{"compound": "Ti3Cu", "space_group": "I4/mmm", "method": "EAM (force field)", "remark": "doubtful: it relaxed to a cell whose proportions differ from the given one's by over 8%; without LO-TO splitting", "highest Γ-point phonon frequency [cm-1]": 300}